First-principles data

formula & symmetry & case & functional & remark & result \\
\hline
beryllium-doped SiGe (F-43m) with a dopant concentration of 3.7×10²⁰ atoms/cm³ (1.56% of the germanium replaced) & - & ordered alloy phase, periodic dopants in the neutral charge state, undoped r2SCAN lattice vectors, spin-orbit effects omitted & TASK on r2SCAN geometries & not checked against measurements & L-valley energy relative to the conduction band minimum in the undoped host 0.541 eV; doping shift ΔE$_{L}$ − ΔE$_{c}$ of the CB valley at L relative to the band edge -0.004 eV \\
gaseous ZnEt2(thf) & - & name: diethyl(tetrahydrofuran)zinc & binary-encounter-Bethe (BEB) theory on G0W0 levels//ωB97X-D3(BJ) & not checked against measurements & k$_{iz}$ (Maxwellian, T$_{e}$ = 2 eV) 7.7e-16 m³/s; k$_{iz}$ (Maxwellian, T$_{e}$ = 3 eV) 5.8e-15 m³/s; k$_{iz}$ (Maxwellian, T$_{e}$ = 5 eV) 3.6e-14 m³/s; k$_{iz}$ (Maxwellian, T$_{e}$ = 10 eV) 1.9e-13 m³/s \\
GaAs(110) surface with every topmost Ga capped by one OH and every topmost As by one H & - & Ti atom (in Cl3Ti; bonded to 3 Cl, and to O of the surface) of the adsorbed product of the step O-H* + TiCl4 → O-TiCl3* + HCl, surface concentration Γ = 0.74 nm⁻² & HSE06 ΔSCF on r2SCAN+rVV10 geometries & not checked against measurements; the surface is metastable, as it has a lower form; the product may have lower forms; less sure, as electrons probably drifted into a level that the hole pulls down; less sure for a transition metal in a compound & ΔE$_{B}$(Ti 2p3/2) relative to Ti bound to 4 Cl in TiCl$_{4}$(g) -2.69 eV \\
amorphous InGaZnO_x (In/Ga/Zn molar ratio 4/1/1) & - & O atom (bonded to 2 In and 1 Ga at 1.86 to 2.17 Å), pristine structure from quench run 7 & HSE06 on r2SCAN geometries & such values missed their lab check; a learned potential made the glass & ¹⁷O NMR quadrupolar coupling parameter C_Q 6.03 MHz \\
O vacancy occupied by a single H atom in amorphous In-Ga-Sn-O (In:Ga:Sn = 4:1:1) & - & - & HISS & a learned potential made the glass; not checked against measurements; in r2SCAN it would probably ionise first at some sites & standard deviation over sites of the lowest single-hop barrier, charge +1, from H on metal to a hydroxyl 0.31 eV; std. dev. of the lowest single-hop energy barrier over sites, H migration among metal sites, charge state +1 0.58 eV \\
wurtzite GaN & - & F$_{\mathrm{N}}$–Mn$_{\mathrm{Ga}}$ pair, charge +2, spin 2, about Cs symmetry, nucleus: Ga with 4 N at 1.93 to 1.97 Å, 3.02 Å from the atom with the most spin, mean of 2 alike & HSE06 hybrid DFT & the isotropic part lacks core polarization & smallest-magnitude principal value of the ⁶⁹Ga hyperfine tensor 10.9 MHz; intermediate-magnitude principal value of the ⁶⁹Ga hyperfine tensor 11.7 MHz; principal value of A(⁶⁹Ga) with the greatest magnitude 14.7 MHz \\
Aurivillius-phase SrBi2Ta2O9 & Cmc21 & Gd on Sr's site, with the pure elements as reservoirs & HSE06 hybrid DFT & the guest's 4f shell is frozen; not checked against measurements & E$_{form}$ (E$_{F}$ at midgap) -2.21 eV; q minimizing the formation energy E$_{f}$(q) at E$_{F}$ = E$_{g}$/2 above the VBM 1 e; defect formation energy of the +1 charge state for E$_{F}$ at the valence band edge -4.09 eV \\
cubic Al$_{3}$Sc intermetallic & Pm$\bar{3}$m & random substitution of aluminum by silicon, 12.0 defects per 100 lattice sites, i.e. 16% of the Al sublattice & DFT (PBEsol) & - & density 3.17 g/cc; volumetric strain with respect to the ideal crystal with an equal number of sites (error bar of at least 0.5 percentage points) -2.3 % \\
dissociation of adsorbed CH$_{3}$CCCCH$_{2}$ into adsorbed CH$_{3}$CC and CH$_{2}$C on the Al/Rh-terminated RhAl(110) surface bearing 4.9 AlCl per nm² & - & supercell area of 1.01 nm² & harmonic transition-state theory on RPBE//rev-vdW-DF2 & - & log₁₀(k_−1/s⁻¹), reverse step, per site with θ = 1 for each reacting adsorbate, T = 300 °C 4.3 \\
TaH$_{2}$Br$_{3}$ + SiH$_{4}$ → TaH$_{3}$Br$_{2}$ + SiH$_{3}$Br (gas-phase ligand exchange) & - & - & CCSD(T)//ωB97X-D3(BJ) & not checked against measurements; its basis overbinds saddles with such heavy atoms, so the barrier is probably too low & ΔH‡(298 K) relative to separated reactants on the singlet surface 74.9 kJ/mol \\
beta-Ga$_{2}$O$_{3}$ & - & point defect Pb$_{\mathrm{Ga}}$, Ga site with O coordination number 6 and average bond distance 2.00 Å, supercell moment 1 μB for charge 0, 0 μB for charge -1 & DD-r2SCAN & one charge is never the lowest (negative U); the host also self-traps holes; such values missed their lab check & emission FWHM at 0 K for hole capture in charge state -1 0.54 eV \\
In-Zn-O in the amorphous phase (In:Zn at. ratio 2:1) & - & O atom (neighbours Zn at 1.98 Å (which has 4 O), In at 2.20 Å (6 O), In at 2.26 Å (5 O), Zn at 2.27 Å (5 O)), melt-quench model no. 4, without defects, 1 eV smearing, energy calibration from the experimental ZnO peak position & r2SCAN with a full core hole & such values missed their lab check; a learned potential made the glass & O K-edge XANES onset energy at σ = 0.25 Mb 531.54 eV; E$_{centroid}$ (O K-edge XAS, 528–548 eV) 537.81 eV; position of the 1st of 3 absorption peaks at the O K edge 534.4 eV; energy of the 2nd of 3 maxima in the oxygen K-edge X-ray absorption spectrum 537.4 eV; energy of the 3rd of 3 peaks in the O K-edge XAS spectrum 544.1 eV \\